DFT results

crystal	case	theory	remark	absorption-edge upshift ΔE (undoped host + jellium, same electron concentration n) [eV]	optical mass m_opt with the donors replaced by host atoms and jellium at the same free-electron count [m₀]	bare plasma frequency ω_p of the dopant-free host with equally many electrons in jellium [eV]
S-doped InSb (F-43m, 9.0×10²⁰ cm⁻³, 6.25% of Sb sites substituted)	regular array of uncharged dopant atoms, r2SCAN+rVV10-optimized cell of the undoped host, spin-orbit effects omitted	HSE06 on r2SCAN geometries	this method missed its lab check; the sampled k-points may miss some valleys	1.192	0.199	2.50